Calculated properties

Calculations on a V_La[0] center in KLaTi₂O₆ (#123) (40 atoms/cell) with DFT (LDA) (remark: doubtful: the moment doesn't fit the electron count, so bands are partly filled on this k-mesh) yield a net spin magnetic moment per cell of 1.368 μB and a largest local magnetic moment (spin contribution) of 0.081 μB.

With DFT-PBE, we obtain for a neutral N vacancy in Ge3N4 (I-43d) (28-atom cell) a net spin magnetic moment per cell of 0.925 μB and a largest local magnetic moment (spin contribution) of 0.105 μB.

Calculations on Sb substituting for Sn in Cu2FeSnS4 (Fmm2) (1 in 4) with DFT-r2SCAN (remark: doubtful) yield a net spin magnetic moment per cell of 0.275 μB and a largest local magnetic moment (spin contribution) of 3.268 μB.

Calculations on a V_Bi[0] center in BiSbSeTe₂ (#160) (+2.4% biaxial strain in the (0001) plane, 35-atom supercell) with PBE+D3(BJ) (remark: doubtful: the moment doesn't fit the electron count, so bands are partly filled on this k-mesh) yield a net spin magnetic moment per cell of 0.636 μB and a largest local magnetic moment (spin contribution) of 0.048 μB.

Calculations on a Sb_Sn center (site 3 of 3) in Ti₂Sn₃S₅Se₅ (#156) (doped with 11.1% antimony) with DFT (LDA) (remark: doubtful) yield a net spin magnetic moment per cell of 0.000 μB and a largest local magnetic moment (spin contribution) of 0.000 μB.

With DFT-r2SCAN, we obtain for a Cu_Mg center in cubic perovskite potassium magnesium fluoride (doped with 12.5% copper) a net spin magnetic moment per cell of 1 μB and a largest local magnetic moment (spin contribution) of 0.796 μB.

Calculations on a neutral Li interstitial in ilmenite-type LiTaO3 (R-3) (40-atom cell) with DFT-PBEsol yield a net spin magnetic moment per cell of 1 μB and a largest local magnetic moment (spin contribution) of 0.092 μB.

With DFT-PBE, we obtain for P substituting for S (site 1 of 3) in HfZrS3Se (P3m1) (1 in 12) (remark: doubtful) a net spin magnetic moment per cell of 0.000 μB and a largest local magnetic moment (spin contribution) of 0.000 μB.

With vdW-DF-cx, we obtain for a V_Hf[0] center in zinc blende hafnium carbide (32 atoms/cell) a net spin magnetic moment per cell of 2.049 μB and a largest local magnetic moment (spin contribution) of 0.315 μB.

Calculations on N substituting for O (site 1 of 4) in LaTaO4 (Cmc21) (12.5% N) with DFT-r2SCAN yield a net spin magnetic moment per cell of 1 μB and a largest local magnetic moment (spin contribution) of 0.544 μB.

With DFT-PBEsol, we obtain for In substituting for Hf (site 2 of 2) in Hf3ZrO8 (Pmm2) (1 in 6) (remark: doubtful: the moment doesn't fit the electron count, so bands are partly filled on this k-mesh) a net spin magnetic moment per cell of 0.839 μB and a largest local magnetic moment (spin contribution) of 0.114 μB.

Calculations on a W_Nb center in Ca₂BiNbO₆ (#38) (1-in-4 replacement) with DFT (LDA) yield a net spin magnetic moment per cell of 0.999 μB and a largest local magnetic moment (spin contribution) of 0.531 μB.

Calculations on a neutral O vacancy in SrTiO2Se (P4mm) (30-atom cell) with DFT-PBEsol (remark: doubtful: the moment doesn't fit the electron count, so bands are partly filled on this k-mesh) yield a net spin magnetic moment per cell of 1.487 μB and a largest local magnetic moment (spin contribution) of 0.172 μB.

With PBEsol0, we obtain for Si6CN7 (P1) (close pair) (remark: doubtful) a net spin magnetic moment per cell of 2 μB.

With HSE06@PBE, we obtain for a N_O center in tetragonal zirconia (1-in-16 replacement) a net spin magnetic moment per cell of 1 μB and a largest local magnetic moment (spin contribution) of 0.259 μB.

Calculations on a Mo_S[0] center in Mo₂SSe₂Te (#156) (24 atoms/cell) with DFT (LDA) yield a net spin magnetic moment per cell of 2 μB and a largest local magnetic moment (spin contribution) of 1.288 μB.